Calculated properties

AgBi2TeO8 [C2/m, No. 12]
functional: r²SCAN
electronic density of states at the Fermi level N(E_F): 0.28 per eV per atom

ScRh2Zn [P4/mmm, No. 123]
functional: r²SCAN
zinc electric field gradient (V_zz): 0.65 ×10²¹ V/m²
asymmetry parameter η of the Zn EFG tensor: 0.00
magnitude of C_Q(Zn): 1.91 MHz
highest-frequency Zn NQR line: 0.573 MHz

Na2FeRhO4 [P2/m, No. 10]
functional: r2SCAN+U
max. atomic-sphere spin moment m_s: 4.00 μB

Zn6O(BO3)3(OH) [R3c, No. 161]
functional: r²SCAN
conduction-band density-of-states effective mass: 0.45 m₀
CB effective density of states at 300 K: 7.5e+18 cm^-3
splitting between the lowest and second-lowest conduction bands: 2.00 eV
effective mass (holes): 3.2 m₀
m_h* (DOS): 8.6 m₀
effective density of states in the valence band at 300 K: 6.3e+20 cm^-3

VNi4Cu3 [I4/mmm]
functional: r²SCAN
ρ × λ (worst axis): 12.4 ×10⁻¹⁶ Ω m²

RbNa2SbS4 [I-42m, No. 121]
functional: r2SCAN+rVV10
CBM effective mass: 1.10 m₀

Sc2BiSe [R3m, No. 160]
functional: r²SCAN
remark: metallic, and in good metals electrons carry most of the heat
bulk-to-shear modulus ratio: 1.68
longitudinal speed of sound: 4.40 km s⁻¹
transverse acoustic velocity: 2.54 km s⁻¹
Debye sound velocity v_D: 2.82 km s⁻¹
T_D: 292 K
κ_min: 0.64 W/m-K

nickel subsulphide [P-421m, No. 113]
functional: r²SCAN
saturation magnetization: 0.051 T
spin polarisation P(E_F): -8 %

Hf3TiRh2 [P4mm]
functional: r²SCAN
colour parameter L*: 81
a* (CIELAB colour): -3
b* value: 8
CIELAB chroma C*: 9

Nb6PdPt [I4/mmm, No. 139]
functional: r²SCAN
ρ × λ (worst axis): 11.8 ×10⁻¹⁶ Ω m²

AgHg3SbO6 [R-3c, No. 167]
functional: r²SCAN
energy above the convex hull: 16 meV atom⁻¹
E_coh: 2.91 eV/atom
calculated density: 9.08 g/cm3
formation energy with SOC: -0.742 eV/atom

Ba3LuRuIrO9 [P63mc, No. 186], 193Ir Mössbauer effect
functional: r²SCAN
Ir isomer shift δ (vs. Ir metal): -0.65 mm/s

Pr2SiO4(CO3) [P-1, No. 2]
functional: r²SCAN
m_e* at 7° from [101]: 1.8 m₀
m_e* at 16° from [11−1]: 3.4 m₀
electron effective mass m* along a direction tilted 17° from the reciprocal axis b*: 9.6 m₀

MgCo3FeO8 [C2/m, No. 12]
functional: r2SCAN+U
mean Bader charge on magnesium atoms: 1.77 e
mean Bader charge on cobalt atoms: 1.59 e
mean Bader charge on iron atoms: 1.97 e
mean Bader charge on oxygen atoms: -1.06 e

Ba3NpN4 [Pmn21, No. 31]
functional: r²SCAN
nearest-neighbour Np–N distance: 1.99 Å
nearest-neighbour Ba–N distance: 2.75 Å

CdMnIn2Cl6 [R-3, No. 148]
functional: r2SCAN+U+rVV10
cadmium electric field gradient (V_zz): 1.29 ×10²¹ V/m²
asymmetry parameter η of the Cd EFG tensor: 0.04
manganese electric field gradient (V_zz): 0.36 ×10²¹ V/m²
asymmetry parameter η of the Mn EFG tensor: 0.02
magnitude of C_Q(Mn): 2.89 MHz
highest-frequency Mn NQR line: 0.866 MHz

V2MoS6 [C2/m]
functional: HSE
calculated band gap E_g: 0.0 eV

RbInMo2O8 [P-3m1]
functional: r²SCAN
hole effective mass m_h* in the (001) plane: 3.5 m₀
effective mass of holes in the c direction: 4.7 m₀

PbFeP2O7 [P21/c, No. 14]
functional: r2SCAN+U
magnetization M: 0.0 μB/atom

Sc2Pd9Bi [P4/mmm]
functional: r²SCAN
reflectance at 450 nm: 65 %
reflectance at 550 nm: 58 %
reflectance at 633 nm: 55 %
reflectance at 650 nm: 55 %

CsCl-type LuCd [Pm-3m]
functional: r²SCAN
volume per atom: 24 Å^3/atom

Eu3SbO6 [R-3]
functional: r²SCAN
saturation magnetization: 1.49 T
spin polarisation P(E_F): 100 %

NiPt2Sn8 [P-1, No. 2]
functional: r²SCAN
mean atoms-in-molecules (AIM) basin volume for Ni: 15.5 Å^3
mean atoms-in-molecules (AIM) basin volume for Pt: 23.6 Å^3
mean atoms-in-molecules (AIM) basin volume for Sn: 24.0 Å^3

Mg7Zn3 [P63mc, No. 186]
functional: r²SCAN
Zn 3d electron count per atom (filled states): 10
occupied Zn 3d band center relative to the Fermi level: -7.60 eV

LaBiO3 [P21/m, No. 11]
functional: r²SCAN
CBM effective mass: 1.80 m₀

C14H11N3O4 [P21, No. 4]
functional: r2SCAN+rVV10
valence-band separation E_v1 − E_v2: 0.00 eV

SnNS [P21/c, No. 14]
functional: r2SCAN+rVV10
elastic modulus c11: 15.8 GPa
elastic modulus c12: 1.2 GPa
elastic modulus c13: 5.4 GPa
elastic modulus c22: 48.0 GPa
elastic modulus c23: 23.2 GPa
elastic modulus c33: 50.8 GPa

K2Sn2Se5 [C2/c, No. 15]
functional: r2SCAN+rVV10
mean Bader charge on potassium atoms: 0.82 e
mean Bader charge on tin atoms: 1.29 e
mean Bader charge on selenium atoms: -0.85 e

Li6IrO6 [R-3, No. 148]
functional: r²SCAN
energy offset ΔE to the next same-spin valence band: 0.00 eV

Sr2LaBiO6 [R-3, No. 148]
functional: r²SCAN
CBM effective mass: 0.74 m₀

Zr2ZnAl [I4/mmm]
functional: r²SCAN
electronic density of states at the Fermi level N(E_F): 0.76 per eV per atom

C16H17NO6 [P-1]
functional: r2SCAN+rVV10
electron effective mass in a direction tilted 3 degrees from the a axis: 18 m₀